Calculated properties

isolated Mo adatom on Cu(100) whose top layer contains Ag at a fraction of 1/4 by r²SCAN+rVV10 (remark: the adatom is metastable, as it's lower once it enters or rearranges the surface; the added element's arrangement is assumed) -> d$_{min}$(adatom–Cu) at the lowest-energy adsorption site 2.53 Å, adatom z coordinate at its ground-state site, with the clean surface's topmost atom at z = 0 1.68 Å, Bader partial charge at the energetically preferred site 0.37 e, absolute value of the Hirshfeld-projected spin moment on the adatom, most stable site 4.18 μ_B